First-principles data

Compound & Symmetry & Case & Functional & Onset energy of strong light absorption (abs. coeff. 10/μm) [eV] & Power reflection coefficient at 589 nm [%] & Real part of the complex refractive index at 589 nm & k (589 nm) & Real part of the complex refractive index at 193 nm & k (193 nm) \\
\hline
Ge3SSn2Te4 & Cm, monoclinic & - & optB86b-vdW & 0.932 & 70.98 & 4.164 & 5.544 & 0.918 & 1.867 \\
CdO4TiTl2 & I-4, tetragonal & - & HSE06 hybrid DFT & 3.553 & 13.87 & 2.187 & 0.000 & 2.233 & 1.000 \\
AgGaMg2S4 & Fmm2, orthorhombic & - & DFT (PBEsol) & 3.128 & 20.95 & 2.688 & 0.012 & 2.647 & 1.632 \\
CuInS3Sn & Ama2, orthorhombic & - & DFT (PBEsol) & 1.379 & 43.25 & 4.170 & 1.631 & 1.622 & 2.234 \\
In6O12Te & R-3, rhombohedral & S(O) center (2-fold site), 4.17% S & r2SCAN meta-GGA & 3.452 & 14.34 & 2.217 & 0.049 & 2.151 & 0.688 \\
BaTeS3 & Pnma & - & r2SCAN meta-GGA & 2.498 & 28.59 & 3.298 & 0.000 & 2.270 & 1.665 \\
Ca2LaO6Ru & R-3, rhombohedral & Ir(Ru) center, 1 in 4 & r2SCAN meta-GGA & 2.254 & 22.58 & 2.774 & 0.299 & 2.257 & 1.043 \\
Ag2GaInMg4S8 & Amm2, orthorhombic & - & mBJ & 3.856 & 13.25 & 2.145 & 0.000 & 2.439 & 0.849 \\
beta-MgMoO4 & C2/m & Te substituting for Mo (site 1 of 2), 1 in 4 & DFT (PBEsol) & 3.933 & 13.76 & 2.179 & 0.000 & 2.189 & 0.809 \\
T-yttrium orthoniobate & - & - & DFT (PBEsol) & 4.269 & 16.90 & 2.396 & 0.000 & 2.603 & 1.011 \\
Ge3HfO8 & P2, monoclinic & - & r2SCAN meta-GGA & 5.036 & 12.31 & 2.081 & 0.000 & 2.542 & 0.514 \\
Ca3OSi & Pm-3m, cubic & - & HSE06 hybrid DFT & 0.719 & 32.91 & 3.057 & 1.330 & 1.024 & 1.584 \\